Calculated properties

Crystal; Case; Method; Remark; Excess energy over the rutile end members, 0.5 TiO2 + 0.5 GeO2 [meV per formula unit]
rutile TiO2–GeO2 with (001) superlattice ordering; alternating layers 1 and 1 cation planes thick, mechanically free; HSE06 on r²SCAN+rVV10 geometries; not checked against measurements; 25.9